Task: estimate the r2SCAN result for Ba₆SrZr(BO₃)₆ (R3̄).
Answer: rms displacement of Ba along c at 298 K 0.095 Å, root mean square atomic displacement (Ba, ⊥ c, 298 K) 0.094 Å, rms displacement of Sr along c at 298 K 0.084 Å, root mean square atomic displacement (Sr, ⊥ c, 298 K) 0.090 Å, rms displacement of Zr along c at 298 K 0.065 Å and root mean square atomic displacement (Zr, ⊥ c, 298 K) 0.074 Å

Q: What does r2SCAN+rVV10 give for GaC4N2H4Cl3 (C2/c) (remark: without LO-TO splitting)?
A: The ω_max(Γ) is 3208 cm-1.